First-principles data

tetragonal Ni2ErSi2 (I4/mmm, #139) by r2SCAN meta-GGA → width of hyperbolic range 0.00 eV, mean interband ε2 from 800 to 2500 nm 28